1. initially bare Au(111), after adsorbing 20.6 F per nm², 0.87 nm² cell: r2SCAN+rVV10 (remark: a rebuilt layer, which a real surface needn't reach; from a provisional projection) mean F-Au ICOHP for added fluorine bonded to 1 Au -3.48 eV, avg. F-Au bond order from ICOBI, added F on 1 Au 0.49